First-principles data

Formula  Symmetry  Case  Functional  Remark  Result  measured
In3P2Sb  P3m1, No. 156  (11-20)-oriented surface, 6.5 Å slab  HSE  -  calculated bandgap energy 1.01 eV  -
ReNaO4  C2/c, No. 15  V_Na (q = 0), 24-atom supercell, elemental reference states  GGA-PBEsol  doubtful: it relaxed to a cell whose proportions differ from the given one's by over 8%  energy of formation 5.66 eV  -
AlInGa2O6  R3  -  GGA-PBE  -  mass per unit volume 6.004 g/cm^3; average nearest-neighbor distance ⟨d_NN⟩ 1.951 Å; lattice parameter along the a axis 5.123 Å; lattice parameter c 13.77 Å; average distance from Ga to its 6 nearest neighbors 2.042 Å; average distance from In to its 6 nearest neighbors 2.203 Å  -
L10 GaMn  -  -  GGA-PBE  -  electronic density of states near the Fermi level (within about 0.2 eV) 0.479 states/eV per atom; Fermi velocity averaged over the Fermi surface 5.101 10⁵ m/s; spin polarization P close to the Fermi level -29.29 %; largest local magnetic moment (spin contribution) 2.497 Bohr magnetons  -
HfSiO4  Cmmm  (010) surface, 9.7 Å film  BLYP  -  calculated minimum vertical band gap 1.170 eV  -
SnSiC2  P3m1  Ga substituting for Si (site 1 of 2), 1 in 8  PET-OMat-S (machine-learned potential)  -  substitution energy E_sub 1.31 eV  -
Hf3S4Se2  Cm, No. 8  two-dimensional structure, layer count 2  DFT-LDA  -  conduction band minimum below the vacuum level 5.41 eV  -
Zn3As2P4  P-43m, No. 215  -  PET-MAD-S 1.6 (machine-learned potential)  -  ν_VRH 0.364; longitudinal sound velocity v_l (polycrystalline) 4.767 km/s; transverse sound velocity v_t of the polycrystalline aggregate 2.204 km/s; Θ_D (elastic) 272.8 K  -
zircon-type ScPO4  -  (110)-oriented surface, 7.0 Å slab  GGA-PBEsol  -  surface energy σ 0.90 J m-2  -
Ga2SbBi  R3m, No. 160  V_Ga (q = 0) (next to 1 Bi and 3 Sb), supercell of 28 atoms  GGA-PBE  -  mean radial displacement of the defect's first coordination shell (positive outward) -0.325 Å; maximum change in position of a host atom 0.484 Å  -
AlGaPSb  P2221, No. 17  -  revPBE  -  conduction-band effective mass 0.13 m_0  -
Na3K2Cl5  I4/mmm, No. 139  -  r²SCAN  -  bulk modulus B 22 GPa  -
Sc2LuN3  P-3m1, No. 164  -  GGA-PBE  doubtful: it includes the strain energy of another functional's geometry  formation energy from the elements -1.93 eV per atom  -
L12 Rh3Hf  -  (111)-oriented surface, 6.7 Å slab  r²SCAN  -  average nearest-neighbor distance ⟨d_NN⟩ 2.708 Å; height difference between the highest and lowest nuclei in the film 4.399 Å; shortest interatomic distance 2.694 Å  -
LiF  -  (110)-oriented surface, 21.3 Å slab  r²SCAN  -  IP 7.57 eV  LiF (Fm-3m): ionisation energy = 12 eV (photoemission threshold, Eg + Ea)
ZrHfCN  P3m1, No. 156  Na_Hf, sublattice concentration 1/9  optB88-vdW  -  electronic density of states near the Fermi level (within about 0.4 eV) 0.303 states/eV per atom  -
Mo  -  (111)-oriented surface, 4.5 Å slab  GGA-PBE  doubtful  electronic density of states near the Fermi level (within about 0.2 eV) 0.695 states/eV per atom  -
SnZnIrRu  P4mm, No. 99  -  PET-MAD-S 1.6 (machine-learned potential)  -  formation energy from the elements -0.09 eV per atom  -
NiPO3  C2/m, No. 12  -  rev-vdW-DF2  not the ground state  mean interlayer d-spacing 5.147 Å  -
In6P3As2Sb  P-4m2  neutral In interstitial, 24-atom cell  GGA-PBEsol  -  maximum change in position of a host atom 1.865 Å  -
BiNbLi2O6  R-3, No. 148  -  HSE06@PBE  -  calculated minimum vertical band gap 3.231 eV  -
L21 FeCo2Si  -  -  GGA-PBE  doubtful  electronic density of states near the Fermi level (within about 0.4 eV) 0.658 states/eV per atom; spin polarization P close to the Fermi level -42.18 %  -
MoSeTe  P-3m1, No. 164  two-dimensional structure, layer count 4  DFT-LDA  -  IP 5.13 eV  -
GaInSSe  Cm, No. 8  two-dimensional structure, 1 monolayer  r2SCAN+D3(BJ)  -  cleavage energy E_cl 0.25 J m-2  -